- pristine Ir(111), band of the C-C stretch of CH bonded to two C and Co (mixed with the bend of CH bonded to two C and Co; the higher in wavenumber of 2 such; 2 modes per cell) at the reacting site after the step CoCp(CO)2 → Co(C5H5)(CO)* + CO*, slab model with a cell area of 1.0 nm²: PBEsol (remark: not checked against measurements; the product may have lower forms) I$_{IR}$ per cell (E ⊥ surface) 0.3 km/mol
- magnesia (space group Fm$\bar{3}$m, #225), B$_{\mathrm{Mg}}$–B$_{\mathrm{Mg}}$ center, charge +1, spin 1/2, about C2 symmetry, nucleus: O with 1 B at 1.49 Å and 5 Mg at 2.10 to 2.38 Å, 1.49 Å from the atom with the most spin, mean of 2 alike: DD-PBE0 on HSE06 geometries (remark: this charge is never the stable one) isotropic hyperfine parameter a for ¹⁷O -23.5 MHz, ¹⁷O dipolar hyperfine coupling T (A∥ = a$_{iso}$ + 2T) -9.68 MHz, ¹⁷O quadrupole coupling constant -4.50 MHz, ∫(ρ↑ − ρ↓) dV over the atom's Voronoi cell 0.053 electrons
- hydroxylated α-Al$_2$O$_3$(1$\bar{1}$02) surface with 4.1 terminal and 4.1 bridging OH groups per nm², band of the O-H stretch of hydrogen-bonded OH bonded to three Al (4 modes per cell) at the reacting site before the step O-H* + HfCl4 → O-HfCl3* + HCl, slab model with a cell area of 1.2 nm²: rev-vdW-DF2 average length of the stretching bonds 1.030 Å
- clean RuO$_2$(110) surface, ordered monolayer of the phosphonic acid C8H19O3P (R-PO(OH)2 → RPO3H* + H*, R = octyl, H* on a surface anion), Γ = 2.55 molecules nm⁻², 1/cell: optB88-vdW on rev-vdW-DF2 geometries (remark: not checked against measurements; r2SCAN+rVV10's magnetism here may be an artefact; noisy by about 0.05 eV) bare-substrate work function 5.75 eV
- amorphous Ta$_2$O$_5$ with a surface OH density of 4.7 nm⁻², Cl atom (in Cl3Ta; bonded to Ta; accepting an H bond from O; one of 3 alike) of the adsorbed product of the step O-H* + O-TaCl4* → (O)2TaCl3* + HCl (earlier: TaCl5 binds at O-H and loses Cl as HCl), surface coverage 0.79 nm⁻²: PBEsol ΔSCF on r2SCAN+rVV10 geometries (remark: not checked against measurements; one small patch, and a learned potential made the glass; the surface is metastable, as it has a lower form; the product may have lower forms) core-level Cl 2p3/2 binding-energy shift relative to Cl bonded to Ta in gaseous TaCl$_5$, a mean over 5 such atoms -3.36 eV
- MFM capacitor at 0 V (ferroelectric: tetragonal P4mm BaTiO$_3$ (001), both electrodes: Cr (001)), 17 cation planes thick, ending in BaO, bcc Cr strained to fit the film, started as one domain, polarity named as it started, at the interface that the polarization points away from: r2SCAN+rVV10 (remark: not checked against measurements; the film split into two opposed domains, so its polarization and field are only means) distance along the interface normal from the film's last cations to the 1st electrode layer 2.53 Å, vertical buckling in the electrode's terminating layer at the interface 0.40 Å, QTAIM charge per unit area on the closer half of the electrode 2.09 e/nm², mean O Bader charge (outermost O sites of the film) -1.25 e, maximum protrusion of film oxygen beyond the film's outermost cations 0.57 Å
- a-In-Ga-O (cation ratio In:Ga = 1:2), Ga atom (bonded to 4 O; 2.52 Å from the defect) at interstitial H (charge +1; as a hydroxyl; nearest metals Ga at 2.5 Å, Ga at 2.6 Å, Ga at 2.8 Å, Ga at 2.9 Å and In at 3.1 Å): LAK on r2SCAN geometries (remark: such values missed their lab check; a learned potential made the glass; includes a lasting rearrangement of the glass) ⁷¹Ga NMR quadrupolar coupling parameter C_Q -15.8 MHz
- clean (100) facet of the cubic polymorph of TaN (distorted structure), Ti atom (bonded to 4 Cl, and to N and 2 Ta of the surface) of intact adsorbed TiCl4, surface coverage 0.65 nm⁻²: RPBE ΔSCF on r2SCAN+rVV10 geometries (remark: its lab check passed, but had no case like this; the thin slab distorts; the surface is metastable, as it has a lower form; the slab is probably too thin, so it may be 0.4 eV off; its calibration, in a metal, may not carry over; less sure for a transition metal in a compound) Ti 2p3/2 core-level binding energy relative to E$_F$ (calibrated against one experimental peak) 454.49 eV